Simulation summary

We ran GGA-PBEsol on a (101) thin film of Th₂Ge (about 12 Å thick, with Sn for the outermost Ge) and found that its DOS near EF (about ±0.2 eV) is 1.125 states/eV per atom.
We ran GGA-PBEsol on the (100) facet of Ga₂Zn₂Y [#139] (10.1 Å film) (remark: doubtful) and found that its DOS near EF (about ±0.2 eV) is 0.527 states/eV per atom.
When the (110) surface of MgPd2Cu [Fm-3m] (8.6 Å film) is calculated with HSE, the DOS near EF (about ±0.2 eV) is 0.184 states/eV per atom.
When the (001) surface of Hf2Ta2C3 [C2/m] (10.6 Å film) is calculated with GGA-PBEsol, the DOS near EF (about ±0.2 eV) is 0.520 states/eV per atom.
When the (110) facet of ZnIr₃Ru₂ [#123] (3.8 Å film) is calculated with HSE, the DOS near EF (about ±0.2 eV) is 1.041 states/eV per atom.
When the (010) surface of Nb4W3 [Cm] (8.0 Å film) is calculated with r²SCAN, the DOS near EF (about ±0.2 eV) is 0.923 states/eV per atom.
When the (10-10) facet of Ir₂B₃ [#194] (8.0 Å film) is calculated with vdW-DF2, the DOS near EF (about ±0.2 eV) is 0.246 states/eV per atom.
We ran HSE on the (11-20) facet of YLaS₂ [#166] (5.9 Å film) and found that its DOS near EF (about ±0.2 eV) is 0.429 states/eV per atom.
When the (110) facet of V₅Sb₄ [#87] (13.8 Å film) is calculated with DFT-LDA, the DOS near EF (about ±0.2 eV) is 0.757 states/eV per atom.
When HfTi2Sb [Cmcm] is calculated with GGA-PBEsol, the DOS near EF (about ±0.2 eV) is 0.746 states/eV per atom, the arithmetic mean of the Voigt and Reuss shear moduli is 44.35 GPa, the E_Hill is 119.1 GPa, the Voigt-Reuss-Hill Poisson ratio ν_VRH is 0.343, the longitudinal sound velocity vl (polycrystalline) is 4.622 km s⁻¹ and the transverse sound velocity vt of the polycrystalline aggregate is 2.262 km s⁻¹.
When a (110) thin film of ZnYMgCa (about 10 Å thick, with Li for the outermost Ca) is calculated with optB88-vdW, the DOS near EF (about ±0.2 eV) is 0.819 states/eV per atom.
We ran r²SCAN on the (11-20) facet of Al₂NiSr [#166] (12.5 Å film) and found that its DOS near EF (about ±0.2 eV) is 0.656 states/eV per atom.
When GaInPSb [#156] is calculated with GGA-PBEsol, the DOS near EF (about ±0.2 eV) is 0.168 states/eV per atom and the average vF is 3.427 10⁵ m/s.
When Pt₅Co [#189] is calculated with r²SCAN (remark: doubtful), the DOS near EF (about ±0.2 eV) is 1.055 states/eV per atom and the spin polarization near the Fermi level is -53.89 %.
When AlTa [#141] is calculated with SCAN+rVV10, the DOS near EF (about ±0.2 eV) is 0.562 states/eV per atom and the average vF is 5.170 10⁵ m/s.
We ran HSE12s on Ba8Ca [I4/mmm] and found that its DOS near EF (about ±0.2 eV) is 1.295 states/eV per atom.
When the (11-20) facet of CoRu₄Mo [#187] (8.1 Å film) is calculated with vdW-DF2, the DOS near EF (about ±0.2 eV) is 1.338 states/eV per atom, the spin polarization near the Fermi level is -8.02 % and the highest spin moment of any atom is 1.722 Bohr magnetons.
When the (110) surface of Y5GaAl4 [P4/mmm] (5.0 Å film) is calculated with GGA-PBEsol, the DOS near EF (about ±0.2 eV) is 0.765 states/eV per atom.
When the (10-10) surface of NiSn [P6/mmm] (10.6 Å film) is calculated with HISS, the DOS near EF (about ±0.2 eV) is 0.418 states/eV per atom.
When the (100) surface of Nb2Au [P4/nmm] (10.1 Å film) is calculated with HSE, the DOS near EF (about ±0.2 eV) is 0.652 states/eV per atom.
We ran mBEEF on the (100) facet of RhCaSi [#129] (10.2 Å film) and found that its DOS near EF (about ±0.2 eV) is 0.558 states/eV per atom.
We ran HSE on the (10-10) facet of Zn₃AuMg₄ [#166] (5.3 Å film) and found that its DOS near EF (about ±0.2 eV) is 0.338 states/eV per atom.
When a free-standing 2D crystal of 1T-TiSSe (3 layers) is calculated with r²SCAN, the DOS near EF (about ±0.2 eV) is 0.190 states/eV per atom.
We ran GGA-PBEsol on the (11-20) surface of Zr2PbC [P63/mmc] (6.7 Å film) and found that its DOS near EF (about ±0.2 eV) is 0.736 states/eV per atom.
When the (100) surface of Fe10Si [C2/m] (5.0 Å film) is calculated with GGA-PBEsol, the DOS near EF (about ±0.2 eV) is 1.141 states/eV per atom, the spin polarization near the Fermi level is -51.74 % and the highest spin moment of any atom is 2.857 Bohr magnetons.
When NiLaGe₂ [#63] is calculated with SG4, the DOS near EF (about ±0.2 eV) is 0.474 states/eV per atom.
We ran HSE on the (100) facet of Mn₃B₄ [#71] (7.3 Å film) and found that its DOS near EF (about ±0.2 eV) is 0.216 states/eV per atom, its spin polarization near the Fermi level is -23.22 % and its highest spin moment of any atom is 3.690 Bohr magnetons.
We ran GGA-PBEsol on ZnNiIrSr [#160] and found that its DOS near EF (about ±0.2 eV) is 0.551 states/eV per atom, its average vF is 3.715 10⁵ m/s, its arithmetic mean of the Voigt and Reuss shear moduli is 33.31 GPa, its E_Hill is 88.15 GPa, its single-crystal elastic constant C11 is 205.2 GPa and its single-crystal elastic constant C12 is 94.55 GPa.
When the (100) surface of CaAg3In [I4mm] (10.3 Å film) is calculated with r²SCAN+SOC, the DOS near EF (about ±0.2 eV) is 0.492 states/eV per atom.
When FeN₂ [#58] is calculated with GGA-PBEsol, the DOS near EF (about ±0.2 eV) is 0.835 states/eV per atom.
We ran HSE on Ta5Au [Cmmm] and found that its DOS near EF (about ±0.2 eV) is 0.731 states/eV per atom.
When the (110) facet of CoFe₄Zr₅ [#123] (8.8 Å film) is calculated with r²SCAN+rVV10, the DOS near EF (about ±0.2 eV) is 0.920 states/eV per atom and the highest spin moment of any atom is 2.510 Bohr magnetons.